{"compound": "o-HfO2", "space_group": "Pca21", "system": "Ti–vacancy complex (Ti_Hf–Vac_O), charge +1, spin 1/2, on the O site with 4 Hf at a mean 2.18 Å, about C1 symmetry, nucleus: O with 3 Hf at 2.03 to 2.13 Å, 2.99 Å from the atom with the most spin", "method": "PBEsol on HSE06 geometries", "remark": "the electron may be partly the host's own", "isotropic ¹⁷O hyperfine constant A_iso [MHz]": -3.27, "anisotropic part b of the ¹⁷O hyperfine interaction (A∥ = a_iso + 2b) [MHz]": -0.60, "¹⁷O quadrupole coupling constant [MHz]": 1.41, "site spin magnetisation (Voronoi-cell integration) [electrons]": 0.005}
{"compound": "corundum (Al2O3)", "system": "Rh-on-Al substitution (Rh_Al), charge -3, spin 1/2, about C1 symmetry, nucleus: O with 3 Al at 1.77 to 1.87 Å and 1 Rh at 2.06 Å, 2.06 Å from the atom with the most spin", "method": "PBEsol on HSE06 geometries", "remark": "this charge is never the stable one", "isotropic ¹⁷O hyperfine constant A_iso [MHz]": -2.04, "anisotropic part b of the ¹⁷O hyperfine interaction (A∥ = a_iso + 2b) [MHz]": -4.80, "¹⁷O quadrupole coupling constant [MHz]": -1.46, "site spin magnetisation (Voronoi-cell integration) [electrons]": 0.033}
{"compound": "baddeleyite (ZrO2)", "system": "La–vacancy complex (La_Zr–Vac_O), charge 0, spin 1/2, on the O site with 3 Zr at a mean 2.09 Å, about C1 symmetry, nucleus: O with 4 Zr at 2.15 to 2.33 Å, 2.15 Å from the atom with the most spin", "method": "r2SCAN on HSE06 geometries", "remark": "in a test radical the isotropic part was over 25% off the all-electron value", "isotropic ¹⁷O hyperfine constant A_iso [MHz]": -12.8, "anisotropic part b of the ¹⁷O hyperfine interaction (A∥ = a_iso + 2b) [MHz]": -4.84}
{"compound": "ordered Hf0.5Zr0.5O2", "space_group": "Pc", "system": "La–Ta complex (La_Hf–Ta_Hf), polar orthorhombic phase, Hf and Zr in alternate (001) planes, charge +1, spin 1/2, about C1 symmetry, nucleus: O with 2 Hf at 2.03 to 2.15 Å and 1 Zr at 2.16 Å, 4.55 Å from the atom with the most spin", "method": "hybrid DFT (HSE06)", "remark": "a lower, rearranged state exists", "isotropic ¹⁷O hyperfine constant A_iso [MHz]": -3.56, "anisotropic part b of the ¹⁷O hyperfine interaction (A∥ = a_iso + 2b) [MHz]": -3.92, "¹⁷O quadrupole coupling constant [MHz]": 1.49, "η": 0.49, "site spin magnetisation (Voronoi-cell integration) [electrons]": 0.022, "Ns↑ − Ns↓ in the atom's PAW sphere [electrons]": 0.001}